MACE-MPA-0 (machine-learned potential) gives Sc3Cu7Zn2 (R-3m, No. 166) a shear modulus (Hill average) of 39.21 GPa, a Young's modulus (Hill average) of 104.4 GPa, an elastic constant C11 of 157.1 GPa, an elastic constant C12 of 76.64 GPa, an elastic constant C13 of 70.55 GPa and an elastic constant C33 of 178.2 GPa.
r²SCAN gives CaLa2As2 (P4/mbm, No. 127) a lattice constant a of 8.146 Å, a lattice constant c of 4.212 Å, a density of 5.558 g/cm³, a mean distance to the nearest neighbour of 3.057 Å and a shortest distance between two atoms of 3.052 Å.